Simulation summary

crystal  symmetry  case  functional  remark  result
monoclinic N8PbSi5  Pm, #6  -  GFN1-xTB (tight binding)  doubtful  direction-averaged hole mass mh (harmonic mean) 2.061 m_0
orthorhombic tin(IV) oxide (SnO2)  Pbcn, #60  in the TiO2 lattice  GGA-PBEsol  -  direction-averaged hole mass mh (harmonic mean) 1.953 m_0
monoclinic Ge5Si9  Cm, #8  -  PW91  -  direction-averaged hole mass mh (harmonic mean) 0.162 m_0
triclinic silver orthovanadate (Ag3VO4)  P-1, #2  -  GGA-PBEsol  doubtful: it relaxed to a cell whose proportions differ from the given one's by over 8%  direction-averaged hole mass mh (harmonic mean) 1.092 m_0
orthorhombic Na5RbS6  Amm2, #38  biaxially strained by +1.5% in the (010) plane  GGA-PBEsol  -  direction-averaged hole mass mh (harmonic mean) 1.222 m_0
aluminium arsenide (AlAs)  -  shear strain of +4.5% between the [001] and [110] directions  mBJ  -  direction-averaged hole mass mh (harmonic mean) 0.306 m_0
tetragonal O6PbSrTi2  P4/mmm, #123  10 GPa  r²SCAN  -  direction-averaged hole mass mh (harmonic mean) 0.488 m_0
rhombohedral magnesium metagermanate (MgGeO3)  R32, #155  -  r²SCAN  doubtful  direction-averaged hole mass mh (harmonic mean) 2.569 m_0
tetragonal CsF13P4  I-4, #82  -  PBE+D3(BJ)  -  direction-averaged hole mass mh (harmonic mean) 4.233 m_0
rhombohedral Al2AsP  R3m, #160  -  GGA-PBEsol  -  direction-averaged hole mass mh (harmonic mean) 0.268 m_0; G_Hill 42.16 GPa; Hill-averaged Young's modulus 106.7 GPa; C11 139.8 GPa; C12 47.83 GPa
monoclinic Mg4O8SnZr  P2/m, #10  biaxially strained by +1.5% in the (001) plane  LAK  doubtful  direction-averaged hole mass mh (harmonic mean) 1.586 m_0
monoclinic Cu3In2O6Sc  C2/m, #12  uniaxial [010] strain of +0.5%  GGA-PBEsol  doubtful  direction-averaged hole mass mh (harmonic mean) 3.267 m_0
monoclinic AlIn2O6Sc  Cm, #8  biaxially strained by -1% in the (010) plane  LDA  doubtful  direction-averaged hole mass mh (harmonic mean) 1.116 m_0
rhombohedral H6Na3O7Ta  R3, #146  -  GGA-PBE  doubtful  direction-averaged hole mass mh (harmonic mean) 4.901 m_0
InGaAlSb3  Pmm2  -  SCAN  doubtful: the gap is so narrow that the bands may be inverted  direction-averaged hole mass mh (harmonic mean) 0.058 m_0
rhombohedral Al2LaO6Sc  R32, #155  -  r²SCAN  -  direction-averaged hole mass mh (harmonic mean) 1.030 m_0
GeBi2Sb2I2  R-3m  -0.8% biaxial strain in the (0001) plane  rev-vdW-DF2  -  direction-averaged hole mass mh (harmonic mean) 0.061 m_0; strain energy per atom 0.980 meV per atom; average in-plane stress (tensile positive) -0.559 GPa
Li2NbBiO6  R3  +1% uniaxial strain along [0001]  GGA-PBE  -  direction-averaged hole mass mh (harmonic mean) 1.990 m_0; strain energy per atom 0.336 meV per atom; uniaxial stress (tension positive) 0.862 GPa
orthorhombic C2CaO6Sr  Pmc21, #26  -  LDA  -  direction-averaged hole mass mh (harmonic mean) 3.785 m_0
trigonal Ga4In4SSe7  P3m1, #156  biaxially strained by -1.5% in the (0001) plane  PBEsol+D3  -  direction-averaged hole mass mh (harmonic mean) 0.474 m_0
rhombohedral O3SbTl3  R3m, #160  -  rSCAN  -  direction-averaged hole mass mh (harmonic mean) 0.915 m_0
rhombohedral Ga2InO6Sc  R3, #146  -  mBJ  -  direction-averaged hole mass mh (harmonic mean) 2.540 m_0
Rb2PdF6  Fm-3m  -  LDA (VWN)  doubtful  direction-averaged hole mass mh (harmonic mean) 6.526 m_0
monoclinic O6Si2Sn  C2, #5  -  mBJ  doubtful  direction-averaged hole mass mh (harmonic mean) 3.663 m_0
orthorhombic Cs2Pt3S2Se2  Fmm2, #42  biaxially strained by +2% in the (001) plane  GGA-PBEsol  -  direction-averaged hole mass mh (harmonic mean) 0.922 m_0; strain energy per atom 5.486 meV per atom; average in-plane stress (tensile positive) 1.619 GPa
ZrHfSiO6  P2  at 2 GPa  GGA-PBEsol  doubtful  direction-averaged hole mass mh (harmonic mean) 2.463 m_0
rhombohedral GeMg2O6Ti  R3, #146  -  GGA-PBE  doubtful: the differences between the cells may be largely numerical noise or rounding  direction-averaged hole mass mh (harmonic mean) 1.601 m_0
cubic perovskite YAlO3  Pm-3m  at 5 GPa  GGA-PBE  -  direction-averaged hole mass mh (harmonic mean) 0.737 m_0
GeSiO4  F-43m  on the lattice of SnSiO4  r²SCAN  doubtful  direction-averaged hole mass mh (harmonic mean) 1.873 m_0
orthorhombic Al2InN4Y  Pmm2, #25  -  LDA  -  direction-averaged hole mass mh (harmonic mean) 0.373 m_0
TiSiO4  Pmc21  -  GGA-PBEsol  doubtful  direction-averaged hole mass mh (harmonic mean) 1.652 m_0
HfSiC2  P3m1  -  GGA-PBE  -  direction-averaged hole mass mh (harmonic mean) 1.079 m_0; G_Hill 51.27 GPa; Hill-averaged Young's modulus 139.6 GPa; C11 292.6 GPa; C12 89.82 GPa